Calculated properties

crystal	space group	system	method	remark	E_f [eV atom⁻¹]	measured
B₃GaN₂P₂	No. 8	-	PBE+D3(BJ)	-	-0.24	-
Sb4O5S5	P-1	-	PBEsol	-	-0.43	-
AsGaIn₂P₂	No. 156	-	PBEsol+D3(BJ)	doubtful: it includes the strain energy of another functional's geometry	-0.16	-
NiPdSi₂	No. 11	-	LDA	-	-0.60	-
O₈Ru₃W	No. 65	-	PBEsol	-	-1.40	-
Pd4GeSn	P-6m2	-	PBEsol	-	-0.47	-
wurtzite AsIn	No. 186	-	PBE+D3(BJ)	-	-0.17	AsIn (F-43m): formation enthalpy -58.6 kJ/mol (298 K)
TaSbSe5	I4mm	-	LDA	-	0.24	-
Si₂TaZr	No. 26	-	PBEsol	doubtful: it includes the strain energy of another functional's geometry	-0.75	-
Au2CuSn	P21/m	-	PBE	doubtful: it includes the strain energy of another functional's geometry	-0.04	-
ordered SnS₀.₂₅Se₁.₇₅	No. 6	-	PBE+D3(BJ)	-	-0.38	-
Ni3Cu3Sn2	R-3m	-	MACE-MPA-0 (machine-learned potential)	-	-0.06	-
Co₂Fe₃Mn	No. 123	-	LDA	doubtful: it includes the strain energy of another functional's geometry	0.11	-
Cu₂Ge₂Sr	No. 139	-	PBEsol	-	-0.41	-
ordered ZnS₀.₅Se₀.₅	No. 166	-	WC	-	-0.54	-
AsAuSiZr	No. 129	-	PBEsol	-	-0.56	-
ordered AlP₀.₂₅As₀.₇₅	No. 8	Cm atomic arrangement with 46% mixed pairs	PET-OMAD-S (machine-learned potential)	-	-0.46	-
CMn₄NSn₂	No. 164	-	PBEsol	-	-0.09	-
Co₃Fe₂Ni₃	No. 115	-	PET-OMat-S (machine-learned potential)	-	-0.04	-
MnFeNi6	P4/mmm	-	revPBE	doubtful: it includes the strain energy of another functional's geometry	-0.13	-
Ga3PAsSb	P3m1	-	PBEsol	-	-0.23	-
Ca2HfSnO6	Fm-3m	-	SevenNet-l3i5 (machine-learned potential)	-	-2.68	-
ordered KAl₁.₅Ga₁.₅	No. 160	-	PET-MAD-S 1.6 (machine-learned potential)	-	0.33	-
ordered PtGe₀.₅Si₀.₅	No. 11	-	PET-OMat-S (machine-learned potential)	-	-0.57	-